perovskite modification of PbTiO<sub>3</sub>, film orientation: (001), biaxial strain: -3%, SG: P4mm, axes: pseudocubic, a ≤ b
functional: PBEsol on r2SCAN+rVV10 geometries
remark: not checked against measurements; functionals give different forms of the perovskite cell
mean Born effective charge of O along a: -3.25 e
mean Born effective charge of O along b: -3.25 e
mean Born effective charge of O along c: -2.84 e

periodically repeated stack of (001)-oriented TiO<sub>2</sub> and HfO<sub>2</sub> layers on a common anatase lattice, 1 and 1 cation planes in turn, stress-free, space group C2, the ideal anatase cell's axes a ≤ b
functional: PBEsol on r2SCAN+rVV10 geometries
remark: not checked against measurements
mean Born effective charge of O along a: -2.83 e
mean Born effective charge of O along b: -2.83 e
mean Born effective charge of O along c: -2.61 e

16-formula-unit anatase TiO<sub>2</sub> cell containing 1 substitutional Ga_Ti and 1 interstitial Li_i, minimum-energy configuration among those examined, symmetry C2, at zero applied stress, ideal anatase axes ordered a ≤ b
functional: PBEsol on r2SCAN+rVV10 geometries
remark: not checked against measurements
mean Born effective charge of O along a: -3.17 e
mean Born effective charge of O along b: -3.17 e
mean Born effective charge of O along c: -2.78 e
mean Born effective charge of Li along a: 0.97 e
mean Born effective charge of Li along b: 0.97 e
mean Born effective charge of Li along c: 1.05 e

rutile TiO<sub>2</sub> with 2 Ti replaced by Y and 2 O by F in a supercell of 8 formula units, lowest in energy of the arrangements tried, relaxed to σ<sub>ij</sub> = 0, P1 space group, indexed on the ideal rutile cell with a ≤ b
functional: PBEsol on r2SCAN+rVV10 geometries
remark: not checked against measurements; the rutile cell is partly reconstructed
mean Born effective charge of O along a: -2.40 e
mean Born effective charge of O along b: -2.54 e
mean Born effective charge of O along c: -3.06 e
mean Born effective charge of F along a: -1.49 e
mean Born effective charge of F along b: -1.45 e
mean Born effective charge of F along c: -1.68 e

a (001) superlattice of anatase TiO2 and ZrO2, 1 and 1 cation planes in turn, stress-free, space group C2, the ideal anatase cell's axes a ≤ b
functional: PBEsol on r2SCAN+rVV10 geometries
remark: not checked against measurements
mean Born effective charge of O along a: -2.85 e
mean Born effective charge of O along b: -2.85 e
mean Born effective charge of O along c: -2.65 e

rocksalt MgO with 4 Mg replaced by Be in a supercell of 16 formula units, epitaxial (001) film, in-plane biaxial strain of +1%, single quasirandom supercell with P1 symmetry, a ≤ b in pseudocubic notation
functional: PBEsol on r2SCAN+rVV10 geometries
remark: not checked against measurements
mean Born effective charge of O along a: -1.95 e
mean Born effective charge of O along b: -1.95 e
mean Born effective charge of O along c: -1.94 e

anatase TiO2 with 1 Bi for Ti and 1 F for O in 8 formula units, lowest arrangement found, stress-free, space group Cm, the ideal anatase cell's axes a ≤ b
functional: PBEsol on r2SCAN+rVV10 geometries
remark: not checked against measurements; functionals give different space groups
mean Born effective charge of O along a: -2.84 e
mean Born effective charge of O along b: -3.30 e
mean Born effective charge of O along c: -2.92 e
mean Born effective charge of F along a: -3.74 e
mean Born effective charge of F along b: -0.89 e
mean Born effective charge of F along c: -0.93 e

rutile TiO<sub>2</sub> with 1 Ti replaced by Al and 1 O by F in a supercell of 8 formula units, lowest in energy of the arrangements tried, relaxed to σ<sub>ij</sub> = 0, Cm space group, indexed on the ideal rutile cell with a ≤ b
functional: PBEsol on r2SCAN+rVV10 geometries
remark: not checked against measurements
mean Born effective charge of O along a: -2.83 e
mean Born effective charge of O along b: -2.83 e
mean Born effective charge of O along c: -3.37 e
mean Born effective charge of F along a: -1.57 e
mean Born effective charge of F along b: -1.57 e
mean Born effective charge of F along c: -1.69 e

TiO<sub>2</sub>:Mg,Ta (rutile, 4 Mg_Ti + 8 Ta_Ti in 12 f.u.), lowest-energy configuration found, zero stress, space group P42/mnm, axes of the ideal rutile cell with a ≤ b
functional: PBEsol on r2SCAN+rVV10 geometries
remark: not checked against measurements
mean Born effective charge of O along a: -2.67 e
mean Born effective charge of O along b: -2.67 e
mean Born effective charge of O along c: -3.03 e

rutile TiO<sub>2</sub> with 2 Ti replaced by Sc and 2 O by Cl in a supercell of 8 formula units, lowest arrangement found, stress-free, space group Imma, the ideal rutile cell's axes a ≤ b
functional: PBEsol on r2SCAN+rVV10 geometries
remark: not checked against measurements
mean Born effective charge of O along a: -2.83 e
mean Born effective charge of O along b: -2.83 e
mean Born effective charge of O along c: -3.36 e
mean Born effective charge of Cl along a: -1.31 e
mean Born effective charge of Cl along b: -1.31 e
mean Born effective charge of Cl along c: -1.56 e

Sr<sub>3</sub>Zr<sub>2</sub>O<sub>7</sub> member of the Ruddlesden-Popper homologous series, (001) film at 0% biaxial strain, space group Cmc21, the ideal Ruddlesden-Popper cell's axes a ≤ b
functional: PBEsol on r2SCAN+rVV10 geometries
remark: not checked against measurements
mean Born effective charge of O along a: -2.71 e
mean Born effective charge of O along b: -2.71 e
mean Born effective charge of O along c: -2.64 e

rutile TiO2 with 1 Hf for Ti in 16 formula units, stress-free, space group Fmmm, the ideal rutile cell's axes a ≤ b
functional: PBEsol on r2SCAN+rVV10 geometries
remark: not checked against measurements
mean Born effective charge of O along a: -3.11 e
mean Born effective charge of O along b: -3.11 e
mean Born effective charge of O along c: -3.77 e